Calculated properties

At the HSE level, PtCd$_{8}$Zn$_{7}$Si$_{16}$P$_{32}$ (I-4, #82) shows a calculated band gap of 1.1 eV.

According to an optimally tuned hybrid with spin-orbit coupling, Ag$_{2}$CdSnSeS$_{3}$ (Cm, #8) has a calculated band gap of 1.4 eV.